[r²SCAN+D3(BJ)] TaSn₃Se₈ in P2/m, no. 10: average distance from the Ta site to its 6 nearest neighbors = 2.604 Å
[r2SCAN] ZrTaSn₂S₈ in C2/m, no. 12: average distance from the Ta site to its 6 nearest neighbors = 2.471 Å
[HSE06] ScTaO₄ in C2/m, no. 12: average distance from the Ta site to its 6 nearest neighbors = 2.006 Å